Simulation summary

According to r2SCAN+rVV10, Bi4Pt2Ba3 (space group C2/m) has a volume-normalized absorption cross section of a small nanosphere in water (400–700 nm) of 15 μm²/μm³ and a volume-normalized absorption cross section of a small nanosphere in water (700–1350 nm) of 4.1 μm²/μm³.
According to r2SCAN, IrGe (space group Pnma) has a density of electronic states at εF of 0.51 per eV per atom.
At the r2SCAN level, TlCs5F6 (space group C2/m) shows a hole mass 4° off [10−1] of 3.7 m₀, a mh* (∥ b) of 27 m₀ and a hole mass 4° off [101] of 27 m₀.
According to r2SCAN+U, TlMnC2O6 (space group P-1) has a hole effective mass at 20° from the normal to the ac plane of 3.8 m₀, a m* of holes at 19° from the normal to (001) of 6.7 m₀ and a hole mass 18° off [1−1−1] of 19 m₀.
According to r2SCAN+U, FeCuP2O7 (space group P1) has a d ln μ/d ln V of the magnetic moment μ of 0.04 and a B of 98.7 GPa.
According to r2SCAN+rVV10, Y3SbSe (space group Pnma) has a Drude plasma energy ħΩ_p of 1.79 eV, an rms electron group velocity at EF of 2.51 ×10⁵ m/s, a product of electrical resistivity ρ and carrier mean free path λ of 40.7 ×10⁻¹⁶ Ω m², a lowest plasma frequency ωp of 1.23 eV, a plasma frequency along the direction where it is highest of 2.13 eV and a product of resistivity and electron mean free path along the most favourable axis of 30.5 ×10⁻¹⁶ Ω m².
At the r2SCAN+rVV10 level, Th2Tl3NaSe6 (space group C2/m) shows a volume of 30.4 Å3/atom.
According to HSE06, Mn2GdRaO5 (space group P4/mmm) has a calculated band-gap energy of 0.00 eV.
At the r2SCAN level, Cu3Pt2Ba (space group P6/mmm) shows a compression modulus of 111 GPa.
According to r2SCAN+rVV10, Tc2La2Br (space group P63/mmc) has a volume of 26.2 Å3/atom.
According to r2SCAN, Al2Ni4Y3 (space group C2/m) has a modulus of rigidity of 37.0 GPa, a Young's modulus of 98.9 GPa, a Poisson coefficient of 0.34, a D_calc of 5.72 g/cm³, a B of 99.6 GPa and an AU of 0.63.
At the r2SCAN+rVV10 level, MgScInI6 (space group P312) shows an energy above the ground-state hull of 47 meV/atom, a cohesive energy of 3.05 eV/atom, a D_calc of 4.45 g/cm³ and an E_form (SOC) of -1.097 eV/atom.